Computed values

transition-state theory on r²SCAN+rVV10 gives the reaction Ru(tmm)(CO)3 → C7H5O3Ru* + H* (by C-H scission; Ru(tmm)(CO)3 = tricarbonyl(trimethylenemethane)ruthenium) at a full inhibitor layer of 1,3-dimethylimidazol-2-ylidene (bound by IMe → C5H7N2* + ½ H2; 3.8 per nm²), less one molecule per cell, on clean Ru(0001) surface (at a gas pressure of 10 Pa, in a 1.57 nm² simulation cell) (remark: not checked against measurements; the top may be a constrained point on the way into the layer; with estimated vibrations) a Arrhenius activation energy of the reaction from the adsorbed state (250 °C) of 0.49 eV, a log10 of the rate constant of the reaction from the adsorbed state in s⁻¹ (250 °C) of 7.7, a log10 of the reverse rate constant in s⁻¹ (250 °C) of 5.1 and a log10 of the reaction probability per collision (250 °C) of -2.6.
r²SCAN+rVV10 gives the reaction MoO2Cl2 → MoO2Cl* + Cl* on (2×1) oxygen-covered Mo(110) surface (½ ML in threefold sites) (slab cell with a surface area of 1.12 nm²) (remark: its electronic state is in doubt; other bonds change too) a Mo-Cl distance at the transition state (a bond that the reaction breaks) of 2.77 Å and a lower bound on the transition state's imaginary frequency of 76 cm-1.
RPBE//r²SCAN+rVV10 predicts that the reaction C2H5S* → C2H5* + S* at a full inhibitor layer of diethyl sulfide (bound by Et2S → C2H5S* + C2H5*; 2.2 per nm²) on bare TiN(100) (1.78 nm² cell) (remark: r2SCAN+rVV10 missed its lab check on layers' densities and losses; the reference surface relaxed to a lower form) has an activation barrier of 1.80 eV.
transition-state theory on ωB97M-V//r²SCAN+rVV10 predicts that the reaction C11H19O2* + H2 → Hthd + H* at a full inhibitor layer of 2,2,6,6-tetramethyl-3,5-heptanedione (enol) (bound by Hthd + OH* → C11H19O2* + H2O; 1.8 per nm²) on amorphous Al2O3 with 7.2 OH per nm² (1.11 nm² cell, gas at 10 Pa) (remark: r2SCAN+rVV10 missed its lab check on layers' densities and losses; a higher saddle may lie on the way; crowded by its periodic images; one patch of a glass that a learned potential made; the slab has a lower form) has a log10 of the net rate per site in s⁻¹, ignoring competing reactions (150 °C) of -23.9, a log10 of the net rate per site in s⁻¹, ignoring competing reactions (250 °C) of -17.8, a log10 of the net rate per site in s⁻¹, ignoring competing reactions (350 °C) of -14.0 and a log10 of the net rate per site in s⁻¹, ignoring competing reactions (450 °C) of -11.6.
transition-state theory on rev-vdW-DF2//r²SCAN+rVV10 predicts that the reaction Mo(CO)3(cht·H)* + H2 → Mo(CO)2(cht·H)(H2)* + CO on methylated amorphous SiO2 (a model of SiOCH), with 2.8 Si-CH3 and 1.4 OH per nm², carrying the product of O-H* + Mo(cht)(CO)3 → O-Mo(CO)3(cht·H)* (1.45 nm² cell, gas at 10 Pa) (remark: not checked against measurements; an unconfirmed saddle; one patch of a glass that a learned potential made; the ligand could probably leave far faster unaided; the precursor's own reaction is doubtful; the slab may have a lower form; with estimated vibrations) has a log10 of the net rate per site in s⁻¹, ignoring competing reactions (150 °C) of -9.8, a log10 of the net rate per site in s⁻¹, ignoring competing reactions (250 °C) of -7.5, a log10 of the net rate per site in s⁻¹, ignoring competing reactions (350 °C) of -6.0 and a log10 of the net rate per site in s⁻¹, ignoring competing reactions (450 °C) of -4.8.
transition-state theory on r²SCAN+rVV10 gives MoO2Cl2 adsorbed on a full inhibitor layer of pyridine (bound by pyridine → C5H4N* + H*; 2.0 per nm²), less one molecule per cell, on amorphous MoO3 with an OH density of 4.1 nm⁻², as a model of native Mo oxide (slab cell with a surface area of 1.46 nm²) (remark: not checked against measurements; a better pose may have been missed; its electronic state is in doubt; one patch of a glass that a learned potential made; with estimated vibrations) a Arrhenius activation energy of molecular desorption (400 °C) of 1.15 eV, a log10 of the prefactor of molecular desorption in s⁻¹ (400 °C) of 18.1, a log10 of the rate constant of molecular desorption in s⁻¹ (250 °C) of 7.0, a log10 of the rate constant of molecular desorption in s⁻¹ (400 °C) of 9.5 and a log10 of the rate constant of molecular desorption in s⁻¹ (550 °C) of 11.0.
transition-state theory on optB88-vdW//r²SCAN+rVV10 predicts that bis(2,4-dimethylpentadienyl)ruthenium adsorbed on a full inhibitor layer of butanethiol (bound by BuSH → C4H9S* + ½ H2; 6.1 per nm²) on clean Cu(111) surface (at a gas pressure of 10 Pa, in a 1.48 nm² simulation cell) (remark: not checked against measurements; with estimated vibrations) has a log10 of the equilibrium fractional coverage by the intact molecule, ignoring reactions (250 °C) of -10.1.
rev-vdW-DF2//r²SCAN+rVV10 predicts that the reaction CoCp2 → Co(C5H5)* + C5H5* (CoCp2 = bis(cyclopentadienyl)cobalt) at a full inhibitor layer of acetic acid (bound by AcOH → C2H3O2* + ½ H2; 6.8 per nm²), less one molecule per cell, on bare Co(0001) (1.47 nm² cell) (remark: not checked against measurements; a structure isn't fully relaxed; from a constrained structure, not a true saddle; its electronic state is in doubt; the inhibitors move aside, over an unknown barrier) has an activation barrier (from the adsorbed state) of 4.47 eV.
transition-state theory on rev-vdW-DF2//r²SCAN+rVV10 gives the reaction O-H* + Ru(PhEt)(Et-chd) → O-Ru(Et-chd)(PhEt·H)* (Ru(PhEt)(Et-chd) = (1-ethyl-1,4-cyclohexadiene)(ethylbenzene)ruthenium) on amorphous WO3 slab with a surface OH density of 4.1 per nm², modeling the native oxide on tungsten (at a gas pressure of 10 Pa, in a 1.46 nm² simulation cell) (remark: this method missed its lab check on sticking probabilities; a lower path may exist; an electron probably moves on adsorption; crowded by its periodic images; one patch of a glass that a learned potential made; the adsorbed molecule is an ion; the path runs on past a lower product; the product can fall back, so it assumes a further step that takes 1 s; with estimated vibrations) a log10 of the net rate per site in s⁻¹, ignoring competing reactions (150 °C) of -4.4, a log10 of the net rate per site in s⁻¹, ignoring competing reactions (250 °C) of -5.5, a log10 of the net rate per site in s⁻¹, ignoring competing reactions (350 °C) of -6.9 and a log10 of the net rate per site in s⁻¹, ignoring competing reactions (450 °C) of -8.0.
rev-vdW-DF2//r²SCAN+rVV10 predicts that the reaction MoO2Cl2 → MoOCl2* + O* on W(110), with half a layer of O in threefold hollows (2×1) (1.13 nm² cell) (remark: r2SCAN+rVV10 missed its lab check on barriers; a bond of the adsorbed molecule is much longer than in the gas; a higher saddle may lie on the way; a structure isn't fully relaxed; the path was followed in a higher electronic state) has an activation barrier (from the adsorbed state) of 0.26 eV.
transition-state theory on rev-vdW-DF2//r²SCAN+rVV10 predicts that the reaction O-H* + InMe3 → O-InMe2* + CH4 (InMe3 = trimethylindium) at a full inhibitor layer of (dimethylamino)trimethylsilane (bound by SiMe3(NMe2) + H* → SiC3H9* + C2H7N; 2.5 per nm²), less one molecule per cell, on amorphous HfO2 with 6.7 OH per nm² (1.19 nm² cell, gas at 10 Pa) (remark: not checked against measurements; one patch of a glass that a learned potential made; with estimated vibrations) has a Arrhenius activation energy of the reaction from the adsorbed state (250 °C) of 0.80 eV, a log10 of the rate constant of the reaction from the adsorbed state in s⁻¹ (250 °C) of 5.4, a log10 of the reverse rate constant in s⁻¹ (250 °C) of 3.6 and a log10 of the reaction probability per collision (250 °C) of -5.9.
transition-state theory on r²SCAN+rVV10 gives the reaction MoO2Cl2 → MoO2Cl* + Cl* at a full inhibitor layer of (dimethylamino)trimethylsilane (bound by SiMe3(NMe2) + H* → SiC3H9* + C2H7N; 2.8 per nm²) on hydroxylated wurtzite ZnO(0001) (5.6 bridging OH/nm²) (at a gas pressure of 10 Pa, in a 1.44 nm² simulation cell) (remark: not checked against measurements; a product has no bond to the surface, and might desorb; a surface atom is drawn up, over an unknown barrier; from a constrained structure, not a true saddle; the polar slab has an unscreened field; the top may be a constrained point on the way into the layer; with estimated vibrations) a log10 of the reverse rate constant in s⁻¹ (400 °C) of 5.5.